Calculated properties

- Sr₂MgAu [P4/mmm], (110) facet, film thickness 16.1 Å: HSE06 hybrid DFT density of states N(E) averaged over approximately EF ± 0.2 eV 0.702 states/eV per atom
- Ca₅Ge₃O₁₁ [P1̄], S-for-O substitution (S_O) (site 4 of 11), 1 out of 22: HSE06 hybrid DFT computed widest gap in the density of states around EF 5.034 eV, computed E_gap (HOMO-LUMO) 5.034 eV
- RuIr [P6̄m2]: r2SCAN meta-GGA cell parameter a 2.718 Å, unit-cell parameter c 17.33 Å, volumetric mass density 17.56 g/cm^3, average nearest-neighbor distance ⟨dNN⟩ 2.645 Å, minimum atomic pair distance r_min 2.604 Å
- Sc₂Ir₃Ga [P3̄m1]: OFR2 density of states N(E) averaged over approximately EF ± 0.4 eV 0.190 states/eV per atom
- TiNi2Cu [Pmmn], (100) surface, 4.2 Å film: r2SCAN meta-GGA γ_surf 2.10 J m⁻²
- WTi₂SiC₄ [Pm], neutral C monovacancy (V_C) (next to 2 Si and 2 W), cell size N_atoms = 32: HSE06 hybrid DFT density of states N(E) averaged over approximately EF ± 0.4 eV 0.251 states/eV per atom
- Nb₃Al₂C [P4₁32], F-for-C substitution (F_C), 1 out of 4: DFT-LDA (remark: doubtful: it includes the strain energy of another functional's geometry) substitution energy E_sub -0.86 eV
- BaSrS₂O₈ [P3̄m1]: DFT (PBEsol) ΔEf -2.30 eV/atom
- CaLaYAg [P4mm]: r2SCAN meta-GGA V/N 31.5 A^3/atom
- HfNb₂CN₂ [I4mm], (100) facet, film thickness 9.4 Å: r2SCAN meta-GGA average nearest-neighbor distance ⟨dNN⟩ 2.129 Å, distance between the top and bottom atomic planes of the slab 7.934 Å, minimum atomic pair distance r_min 1.999 Å
- BPSe₄ [I4̄], (100) facet, film thickness 8.4 Å: TM computed energy band gap 0.15 eV
- Ti₂Mo₂N₃ [I4/mmm], (100) facet, film thickness 4.2 Å: DFT (PBEsol) γ_surf 1.84 J m⁻²